Ga2STe2 [I41md, #109] was studied in DFT-PBEsol, where its hole effective mass (harmonic mean over directions) equals 0.249 m0.
AuAlSnS4 [I-4, #82] was studied in SCAN+rVV10, where its hole effective mass (harmonic mean over directions) equals 0.467 m0.